Calculated properties

compound  system  functional  generalised configuration coordinate offset ΔQ between the +1 and 0 charge states [amu^½ Å]  maximum ionic displacement between the +1 and 0 charge states [Å]
bixbyite diindium trioxide  point defect Bi(In), on the In site with 6 O neighbours at a mean 2.19 Å, net spin 1 μB at charge +1 and 0 μB at charge 0  HSE06  1.41  0.11